Calculated properties

crystal & system & theory & remark & result \\
\hline
non-crystalline InGaZnO$_4$ formed by cooling at 270 kelvin per picosecond & Zn atom (bonded to 4 O; to 5 O without the defect; 2.47 Å from the defect) at an O vacancy (charge +2; the missing O was bonded to 2 In, 1 Ga and 1 Zn; nearest metals In at 2.3 Å, Zn at 2.5 Å, In at 3.0 Å, Ga at 3.3 Å and Ga at 3.4 Å) & DFT (r2SCAN) & such values missed their lab check; a learned potential made the glass; includes a lasting rearrangement of the glass & electric quadrupole interaction constant C_Q(⁶⁷Zn) -20.0 MHz; EFG asymmetry parameter η 0.63 \\
low quartz (silicon dioxide) & vacancy–H complex (Vac$_{O}$–H$_{i}$), charge 0, spin 1/2, about C1 symmetry, nucleus: O with 2 Si at 1.61 Å, 3.85 Å from the atom with the most spin & hybrid DFT (HSE06) & this charge is never the stable one & ¹⁷O principal hyperfine coupling constant (smallest in magnitude) -1.29 MHz; intermediate-magnitude principal value of the ¹⁷O hyperfine tensor -1.31 MHz; principal component of A(¹⁷O) with the largest absolute value -3.60 MHz; core-polarization contribution to the ¹⁷O isotropic hyperfine coupling constant 0.38 MHz \\